unsupported 8-cation-layer (011) slab cleaved from ferroelectric o-ZrO2 (Pca21), polar c axis, 1×2 supercell, 1 OH⁻ adsorbed on the positive surface and as many H⁺ on the negative surface per 76 Å² cell by r2SCAN+rVV10 (remark: not checked against measurements; includes the effect of the field from its faces' net charge; rough, as the bare film leaves this phase) → reaction energy relative to the bare film per pair of charges added to the surfaces, with uptake of H2O (negative if favorable) 0.205 eV
a free-standing (001) film of 6 cation layers cut from tetragonal (P42/nmc) HfO2, indexed on a 3.6 × 3.6 × 5.2 Å cell, with 3 H2O taken up on each face per 25 Å² cell by HSE06 on r2SCAN+rVV10 geometries (remark: the same calculation in r2SCAN+rVV10 missed its lab check; the film left that phase as it relaxed, and what it became depends on the search) → ΔE_ads per H2O vs. the bare slab (exothermic if negative) -1.059 eV